- wurtzite Al0.75Sc0.25N doped with Si (6.25% of cation sites), charge-compensated by cation vacancies (2.08% of cation sites), (0001) epitaxial film, biaxial strain of -2%, alloy modelled by one Al32Sc12Si3N48 SQS, spatially uniform P reversal passing through hexagonal BN-like layers: r2SCAN+rVV10 (remark: this method missed its lab check; real films switch at far lower fields) intrinsic coercive field for forward switching, from the steepest slope of the energy path 34.6 MV/cm, intrinsic switching field from the maximum slope of the energy path, backward 35.9 MV/cm
- polar orthorhombic (Pca21) ZrO2 with Zn on 6.25% of the cation sites and Mo on 6.25% of the cation sites, zero stress, single Zr28Zn2Mo2O64 SQS, homogeneous polarization switching via Pbcm, O ions crossing the cation planes: LDA (remark: the same calculation in r2SCAN+rVV10 missed its lab check; real films switch at far lower fields) intrinsic coercive field for forward switching, from the steepest slope of the energy path 13.0 MV/cm, intrinsic switching field from the maximum slope of the energy path, backward 11.8 MV/cm
- wurtzite AlN with O on 6.25% of the anion sites and compensating vacancies on 2.08% of the cation sites, (0001) film at -1% biaxial strain, Al47N45O3 cell, uniform polarization reversal through the layered hexagonal structure: r2SCAN (remark: the same calculation in r2SCAN+rVV10 missed its lab check; real films switch at far lower fields) intrinsic coercive field for forward switching, from the steepest slope of the energy path 42.8 MV/cm, intrinsic switching field from the maximum slope of the energy path, backward 42.8 MV/cm
- polar orthorhombic (Pca21) Hf0.5Zr0.5O2 with La on 6.25% of the cation sites and Ta on 6.25% of the cation sites, (001) film, 0% biaxial strain, Hf14Zr14La2Ta2O64 SQS cell, homogeneous polarization switching with polar and spacer layers interchanged: PBEsol (remark: the same calculation in r2SCAN+rVV10 missed its lab check; real films switch at far lower fields) intrinsic coercive field for forward switching, from the steepest slope of the energy path 9.8 MV/cm, intrinsic switching field from the maximum slope of the energy path, backward 9.7 MV/cm
- polar orthorhombic (Pca21) HfO2 with Gd on 12.5% of the cation sites and compensating vacancies on 3.12% of the O sites, (001) film at -2% biaxial strain, one quasi-random Hf28Gd4O62 cell, uniform polarization reversal with the polar and spacer layers swapping roles: PBEsol (remark: the same calculation in r2SCAN+rVV10 missed its lab check; includes an atom's hop to another site; real films switch at far lower fields) intrinsic coercive field for forward switching, from the steepest slope of the energy path 9.8 MV/cm, intrinsic switching field from the maximum slope of the energy path, backward 2.0 MV/cm
- wurtzite GaN with Ca on 16.7% of the cation sites and Ti on 16.7% of the cation sites, (0001) film at 0% biaxial strain, one quasi-random Ga32Ca8Ti8N48 cell, uniform polarization reversal through the layered hexagonal structure: PBEsol (remark: the same calculation in r2SCAN+rVV10 missed its lab check; real films switch at far lower fields) intrinsic coercive field for forward switching, from the steepest slope of the energy path 27.3 MV/cm, intrinsic switching field from the maximum slope of the energy path, backward 26.6 MV/cm
- polar Pca2₁ orthorhombic ZrO2, (011) thin film, -2% biaxial misfit strain, collective polarization reversal passing through the tetragonal structure: r2SCAN+rVV10 (remark: this method missed its lab check; real films switch at far lower fields) intrinsic coercive field for forward switching, from the steepest slope of the energy path 10.3 MV/cm, intrinsic switching field from the maximum slope of the energy path, backward 9.9 MV/cm
- polar orthorhombic (Pca21) HfO2 with Ca on 6.25% of the cation sites and W on 6.25% of the cation sites, stress-free, one quasi-random Hf28Ca2W2O64 cell, uniform polarization reversal with the polar and spacer layers swapping roles: PBEsol (remark: the same calculation in r2SCAN+rVV10 missed its lab check; another path to the same state is lower; real films switch at far lower fields) intrinsic coercive field for forward switching, from the steepest slope of the energy path 11.1 MV/cm, intrinsic switching field from the maximum slope of the energy path, backward 12.2 MV/cm